Calculated properties

1. second transition state in the aqueous cleavage of the Zr-N bond of Zr(OH)3-NHZr(OH)3 (a cluster model of the oxidised surface of a nitride of Zr) by HF with H3O⁺, 3 further explicit waters, etchant at 1 mol/L, its parts already together, a path on which the metal first binds the new group; at this point: Zr-N breaks and 2 H transfers: ωB97M-V/SMD//B3LYP-D4 Wiberg bond index of the Zr–N bond to the leaving group 0.12, intrinsic atomic orbital partial charge on the central zirconium atom 1.77 e, q_IAO(leaving N) -0.98 e